Within r2SCAN+rVV10, the band of the Si-O stretch of OH bonded to Si (mixed with the motion of the slab's own bonds; the lower in wavenumber of 2 such; one mode per cell) at the reacting site before the step O-H* + Si(nPr)Cl3 → O-Si(nPr)Cl2* + HCl on amorphous SiO$_{2}$ slab bearing 4.1 OH per square nanometer of surface (in-plane cell area of 1.5 nm²) (remark: one small patch, and a learned potential made the glass; less sure, as it couples to atoms that were held) is found to have a relative contribution of the named vibration to the band of 60 %.

Within r2SCAN+rVV10, the band of the rock of CH2 bonded to C and N (mixed with the rock of CH3 bonded to C; one mode per cell) at the reacting site after the step Si-H* + Hf(NEtMe)4 → Si-NEtMe* + HfH(NEtMe)3 on H–Si(100)(2×1) with one Si–H bond per dimer atom (in-plane cell area of 1.2 nm²) (remark: the product may have lower forms) is found to have a relative contribution of the named vibration to the band of 47 %.